Computed values

[BEEF-vdW] Fe2Rh5Si (Pbam): magnetic moment = 1.2 μB/atom
[HSE06+D3] C6H16Al2Cl4N2 (P-1), +1% uniaxial deformation along [010]: volume = 12 Å³/atom